Calculated properties

With HSE06 on r2SCAN geometries, we obtain for a Zn atom (bonded to 4 O; 1.66 Å from the defect) at an O vacancy (charge 0; the missing O was bonded to 1 In and 3 Zn; nearest metals Zn at 1.7 Å, Zn at 1.9 Å, In at 2.0 Å, Zn at 2.5 Å and Ga at 3.5 Å) in amorphous InGaZnO$_4$ (remark: such values missed their lab check; a learned potential made the glass; it may ionize in a larger cell) a nuclear quadrupole coupling constant C_Q of ⁶⁷Zn of -16.9 MHz.

Calculations on a full inhibitor layer of 2,2,6,6-tetramethyl-3,5-heptanedione (enol) (bound by Hthd + OH* → C11H19O2* + H2O) on amorphous SiO2 with 4.1 OH per nm² (1.45 nm² cell, 1.4 molecules per nm²) with r2SCAN+rVV10 (remark: one patch of a glass that a learned potential made; the full layer is unfavourable at 200 °C and 100 Pa; the slab has a lower form) yield a mean d(O-Si) of the bonds to the surface of 1.77 Å, a mean q$_B$ of the largest adsorbed fragment of each molecule of -0.81 e and a Δμ$_z$ of the cell relative to the uninhibited surface, with z along the outward normal and positive meaning positive end outward of 1.01 e Å.